Simulation summary

GaN(0001), with OH on three in four of the top Ga atoms and H2O on the rest, etch step *Ga + *OH + HBr(g) → *Ga-Br + H2O(g) (HBr turning OH into H2O), 1.05 nm² cell by transition-state theory on r2SCAN+rVV10 (remark: not checked against measurements; a higher saddle may lie on the way; other bonds change too; the polar slab has an unscreened field; the products lie above the transition state; the saddle covers only a later part of the step; the saddle may be that of another motion; the surface is metastable, as it has a lower form) → log10 r (r in s⁻¹ per free site) from the gas phase at 1 Torr, 600 °C 4.2, log10 of the first-order rate constant for the step from the initial state, in s⁻¹, at 25 °C 7.7, log10 of the first-order rate constant for the step from the initial state, in s⁻¹, at 250 °C 9.6, log10 of the first-order rate constant for the step from the initial state, in s⁻¹, at 600 °C 10.7
O-site F in amorphous Ga-Zn mixed oxide ([Ga]:[Zn] = 1:5), on a fourfold-coordinated O site with Zn neighbors at 1.96, 2.00, 2.02 and 2.03 Å in the defect-free host by DD-PBE0 (remark: a learned potential made the glass; not checked against measurements; one site in one model) → Fermi level, counted upwards from the conduction band minimum, at which the ion takes two electrons and parts into a neutral O vacancy and a distant ion (charge +1) -0.24 eV
the gas-phase ligand exchange MoF6 + Ga(CH3)3 → Mo(CH3)F5 + Ga(CH3)2F by PW6B95-D3(BJ)//ωB97X-D3(BJ) (ωB97X-V for some structures) (remark: not checked against measurements) → activation enthalpy at 298 K relative to the separated reactants on the singlet surface 21.2 kJ/mol
the reaction Ni(Me-amd)2* → Ni(Me-amd)* + Me-amd* on Al/Ni-terminated NiAl(110) precovered with 7.3 CH3 per nm², 1.64 nm² cell, Me-amd: N,N'-dimethylacetamidinate by optB88-vdW//rev-vdW-DF2 (remark: the same calculation in rev-vdW-DF2 missed its lab check on clean surfaces' barriers; the surface itself rearranges; a bond is so stretched that an adsorbate may be little more than its pieces; the layer rearranges into a higher form than its reference, and a lower one may exist) → ETS − EIS, with the adsorbed reactant as initial state 0.39 eV
reaction Ir(EtCp)(chd)* → Ir(chd)* + (EtCp)* on Ir(211) precovered with 7.7 NH per nm², 1.82 nm² cell, chd: 1,3-cyclohexadiene by harmonic transition-state theory on rev-vdW-DF2 (remark: this method missed its lab check on clean surfaces' barriers; an adsorbate's ring lies on the surface, and has nearly left its metal; may be too fast, as any rise to the separated fragments isn't counted) → log10 of the forward rate coefficient in s⁻¹ at 200 °C 9.5, log10 of the forward rate coefficient in s⁻¹ at 300 °C 10.2, log10 of the forward rate coefficient in s⁻¹ at 400 °C 10.7
interstitial N at the coincidence interface of Si-terminated NiSi2(111) with O-terminated α-quartz SiO2(0001), area per solute 0.88 nm², supercell with 7:4 surface cells, rotation angle 19.1°, in-plane strains in SiO2 of 2.4% and 2.4% by RPBE (remark: not checked against measurements; an idealized interface, with no sites tried inside the SiO2; the partner has distorted) → minimum segregation energy over all sites, referenced to an interstitial site in bulk NiSi2 (negative = attractive) -2.33 eV
a-In–Ga–Zn–O with cation ratio In:Ga:Zn = 3:1:2, O atom (bonded to 3 In and 1 Zn; 2.56 Å from the defect) at interstitial H (charge +1; as a hydroxyl; nearest metals Zn at 2.4 Å, In at 2.5 Å, Zn at 2.7 Å, In at 2.8 Å and Ga at 2.8 Å) by DFT-r2SCAN (remark: such values missed their lab check; a learned potential made the glass) → C_Q(¹⁷O) -2.07 MHz, quadrupolar asymmetry 0.35
cubic TaN (space group Fm-3m), unsupported (110) film with a thickness of 1.87 nm, made, 12-layer slab by PBEsol on rescaled r2SCAN geometries → g(EF), electronic density of states per atom at the Fermi level 0.362 states/(eV atom)
Ge(100)-(2×1), with one H on each dimer atom, etch step (*Ge)2(*GeH)GeCl + HCl(g) → (*Ge)(*GeH)GeCl2 + *GeH (HCl breaking the Ge-Ge back bond), 1.28 nm² cell by HSE06-D3(BJ)//r2SCAN+rVV10 (remark: r2SCAN+rVV10 missed its lab check on barriers) → forward barrier from the adsorbed state 1.65 eV, E(TS) − E(separated reactants) 1.32 eV, reverse activation barrier 1.12 eV, effective barrier (largest energy rise from an earlier to a later state along the pathway) 1.65 eV
the reaction Rh(Cp)* + H* → Rh* + CpH* on Rh(100) by harmonic transition-state theory on rev-vdW-DF2 (remark: this method missed its lab check on barriers; only an estimate, as no saddle converged) → log10 k_fwd (s⁻¹ per site, unit coverages) at 200 °C -3.5, log10 k_fwd (s⁻¹ per site, unit coverages) at 300 °C -0.8, log10 k_fwd (s⁻¹ per site, unit coverages) at 400 °C 1.2, log10(k_rev/s⁻¹) at 300 °C, per site at unit coverages 3.4
second transition state in the aqueous cleavage of the B-O bond of BF2-OSi(OH)3 (a cluster model of borosilicate glass) by F⁻, 3 further explicit waters, etchant at 1 mol/L, associative path; at this point: B-F forms, B-O breaks and H transfer by B3LYP-D4/C-PCM (remark: the vibrations don't confirm a saddle) → boron–oxygen separation along the bond to the leaving group 2.766 Å, imaginary frequency (absolute value) 22 1/cm, interatomic distance r(B-F) for the developing bond 4.284 Å, ∠(incoming group···central atom–leaving group) 34 deg
4H-SiC, C vacancy neighboring C-site S, 4H polytype, charge 0, on the C site with 4 Si at 1.88 to 1.90 Å, atom: Si with 2 C at 2.20 to 2.21 Å, 3 Si at 2.28 to 2.45 Å and 1 S at 2.45 Å, 2.4 Å from the defect by r2SCAN ΔSCF (remark: such values missed their lab check; the frozen core may make Si's shifts 10 to 20% too large) → Si 2p XPS chemical shift vs. the equivalent site in the defect-free crystal -0.94 eV, Si 2p core-level shift with respect to the site-averaged pristine bulk value -0.95 eV, initial-state Si 2p binding-energy shift with respect to the corresponding site in the pristine crystal -0.36 eV, core-hole screening component of the silicon 2p XPS chemical shift vs. the same crystallographic site in the defect-free crystal -0.58 eV